| Crystal | Space group | Method | Remark | Formation enthalpy [eV atom⁻¹] |
|---|---|---|---|---|
| Sb4AlP5 | R3m | DFT-r2SCAN | doubtful: it includes the strain energy of another functional's geometry | 0.06 |